CrCo<sub>3</sub>Tl<sub>2</sub>Se<sub>4</sub> (No. 115) / rev-vdW-DF2 (remark: doubtful) / volume 20.2 Å³/atom